DFT results

Compound & System & Functional & Remark & a-axis length [angstrom] & Lattice constant c [angstrom] \\
\hline
Al₀.₇₅Sc₀.₂₅N, layered hexagonal, buckling suppressed by constraint, cation-site dopants Mg (8.33%) and Hf (8.33%) & fully relaxed, single Al₂₈Sc₁₂Hf₄Mg₄N₄₈ SQS & r²SCAN & not checked against measurements & 3.460 & 4.329 \\
GaN, layered hexagonal, buckling suppressed by constraint, cation-site dopants Mg (8.33%) and Zr (8.33%) & pinned to the wurtzite polymorph's (0001) surface mesh, biaxial in-plane strain of 0%, cation disorder from a single Ga₄₀Mg₄Zr₄N₄₈ SQS & r²SCAN & not checked against measurements & 3.239 & 5.019 \\